First-principles data

Crystal, Space group, Method, Bulk modulus [GPa]
Ca2PbZr3O9, "Pnma, orthorhombic", r²SCAN, 163
AgCu3O2, "I4_132, cubic", r²SCAN+U, 106